Calculated properties

cubic barium zirconate, initial space group P4/mbm by WC (remark: doubtful: it includes the strain energy of another functional's geometry) => energy relative to the I4/mcm structure 1.18 meV/atom
triclinic C$_4$H$_{12}$F$_4$O$_2$Te$_2$Pb$_2$ (P$\bar{1}$), 4.5 GPa by r²SCAN+rVV10 => lattice constant a 5.671 Å, lattice constant b 6.957 Å, lattice constant c 7.466 Å, density 5.298 g/cm³, mean distance to the nearest neighbour 1.452 Å, mean distance from the Te site to its first shell of neighbours 1.888 Å
rhombohedral CuScOTe (R$\bar{3}$m) by DFT-r2SCAN => density 6.153 g/cm³, mean distance to the nearest neighbour 2.310 Å, lattice constant a 3.852 Å, lattice constant c 31.76 Å, mean distance from the Te site to its 4 nearest neighbours 2.604 Å
Ru3Co3Pt2Ni2 (P4mm) by DFT-PBEsol => density 13.46 g/cm³, mean distance to the nearest neighbour 2.554 Å, lattice constant a 2.608 Å, lattice constant c 17.90 Å, mean distance from the Ru site to its 8 nearest neighbours 2.541 Å
Re2VS4Te2 (P3m1) by HSE06+D3(BJ) => calculated band gap 0.0 eV
tetragonal Ag$_6$Co$_2$Ti$_3$Zr$_5$ (I4mm) by DFT-r2SCAN => density of states within about 0.4 eV of the Fermi level 0.897 states/eV per atom, spin polarisation near the Fermi level 19.41 %, largest spin moment on one atom 1.428 μB
PbCu2O3 (Pmmn) by MACE-MPA-0 (machine-learned potential) (remark: doubtful: it relaxed to a cell whose proportions differ from the given one's by over 8%) => bulk modulus 41 GPa
monoclinic strontium tungstate (P2/c), +3% axial strain along [001] at fixed cross-section by DFT-PBEsol => mean distance to the nearest neighbour 1.953 Å, shortest distance from O to its first shell of neighbours 1.790 Å, longest distance from O to its first shell of neighbours 1.935 Å